Simulation summary

SnAu<sub>2</sub>Sr (R-3m) | HSE06 | formation energy: -0.55 eV/atom
VWP2 (P-3m1) | r²SCAN-L | formation energy: -0.60 eV/atom
Pd<sub>2</sub>PtZr (P4/mmm) | HSE06 (remark: doubtful: it includes the strain energy of another functional's geometry) | formation energy: -1.08 eV/atom
Pt2Ga2Al (P-3m1) | HSE06 (remark: doubtful: it includes the strain energy of another functional's geometry) | formation energy: -0.90 eV/atom
CuMoHf<sub>2</sub> (P4/mmm) | HSE06 | formation energy: -0.08 eV/atom
CuTa (Cmcm) | PBEsol | formation energy: 0.10 eV/atom
NaHTe (P2<sub>1</sub>/m) | LDA | formation energy: -0.41 eV/atom
InRuZr<sub>2</sub> (P4/mmm) | SCAN+rVV10 | formation energy: -0.57 eV/atom